Computed values

compound	space group	system	method	result	observed
BaMgP2O7	P21/c	-	r2SCAN meta-GGA	density 3.73 g/cm³; energy above competing phases -5 meV/atom; cohesive energy 5.67 eV/atom	-
Ca₂₄CuMg₇O₃₂	Fmmm, No. 69	-	r2SCAN0	density 3.53 g/cm³; energy above competing phases 95 meV/atom	-
AuSbTe	C2/c, No. 15	-	r2SCAN+rVV10	density 9.09 g/cm³; energy above competing phases -37 meV/atom; cohesive energy 3.16 eV/atom	-
Sc₇V₈MoO₃₂	C2, No. 5	-	r2SCAN meta-GGA	density 4.41 g/cm³; energy above competing phases 58 meV/atom; cohesive energy 6.36 eV/atom	-
MgGa2SiN4	Pmn21	-	r2SCAN+rVV10	density 4.71 g/cm³; energy above competing phases 6 meV/atom; cohesive energy 5.03 eV/atom	-
NiPt₂Zn	Cmmm, No. 65	-	r2SCAN meta-GGA	density 15.70 g/cm³; energy above competing phases 6 meV/atom; cohesive energy 4.75 eV/atom; states at Fermi level 0.56 per eV per atom	-
LiGe	I4₁/a, No. 88	-	r2SCAN+rVV10	density 3.91 g/cm³; energy above competing phases -21 meV/atom; cohesive energy 3.14 eV/atom; states at Fermi level 0.06 per eV per atom	density 3.75 g/cm³
CuGe₆₄Cl	R3m, No. 160	nonmagnetic calculation	r2SCAN meta-GGA	density 5.25 g/cm³; cohesive energy 3.78 eV/atom; states at Fermi level 0.004 per eV per atom	-
Nd₂MgIr₂	P4/mbm, No. 127	-	r2SCAN meta-GGA	density 10.14 g/cm³; energy above competing phases 117 meV/atom; states at Fermi level 0.57 per eV per atom	-
AgNi₇Ta₁₆O₄₈	P-1, No. 2	-	r2SCAN+U	density 8.43 g/cm³; energy above competing phases 10 meV/atom	-
Sr4Sn11ReO16	P1	-	r2SCAN meta-GGA	density 5.88 g/cm³; energy above competing phases 181 meV/atom; cohesive energy 4.72 eV/atom	-
WBe₈Sn₃Si₄As₁₆	I-4, No. 82	-	r2SCAN meta-GGA	density 4.89 g/cm³; energy above competing phases 87 meV/atom; cohesive energy 3.69 eV/atom	-
Ni₃O₂(O₂)₃	R-3, No. 148	-	r2SCAN meta-GGA	density 5.06 g/cm³; cohesive energy 3.88 eV/atom; states at Fermi level 0.358 per eV per atom	-
pyrite-type CdS₂	Pa-3, No. 205	-	r2SCAN+rVV10	density 4.66 g/cm³; energy above competing phases 20 meV/atom; cohesive energy 3.00 eV/atom	-
Cd₃₀OTe₂₄Se₆	Cm, No. 8	nonmagnetic calculation	r2SCAN+rVV10	density 5.73 g/cm³; cohesive energy 2.50 eV/atom	-
L12 LaSn3	Pm-3m	no spin	r2SCAN meta-GGA	density 7.43 g/cm³; cohesive energy 3.99 eV/atom; states at Fermi level 0.705 per eV per atom	-
CaLaMgTaO6	P21	-	r2SCAN+rVV10	density 6.53 g/cm³; energy above competing phases -29 meV/atom; cohesive energy 6.82 eV/atom	-
Cu2HgSnTe4	I-4	-	r2SCAN+rVV10	density 6.69 g/cm³; energy above competing phases 5 meV/atom; cohesive energy 2.97 eV/atom; states at Fermi level 0.04 per eV per atom	Cu2HgSnTe4 (tetragonal, I-42m): density 6.66 g/cm³ (directly measured density)
zinc monoarsenide	Pbca, No. 61	-	r2SCAN+D4	density 6.08 g/cm³; energy above competing phases 13 meV/atom	-
barium aluminum borate difluoride	P-62c, No. 190	-	r2SCAN+rVV10	density 4.55 g/cm³; energy above competing phases -20 meV/atom; cohesive energy 6.33 eV/atom	-
ordered PbHf₀.₅Ti₀.₅O₃	I4mm, No. 107	-	r2SCAN meta-GGA	density 9.15 g/cm³; energy above competing phases 26 meV/atom; cohesive energy 6.01 eV/atom	-
CaYF5	C2/c	-	r2SCAN meta-GGA	density 4.21 g/cm³; energy above competing phases 51 meV/atom; cohesive energy 5.85 eV/atom	-
Ag2CdGeTe2Se2	C2	-	r2SCAN meta-GGA	density 5.80 g/cm³; energy above competing phases 21 meV/atom; cohesive energy 2.82 eV/atom	-
LaMn3Cr4O12	Im-3	-	r2SCAN+U	density 5.75 g/cm³; energy above competing phases -13 meV/atom	-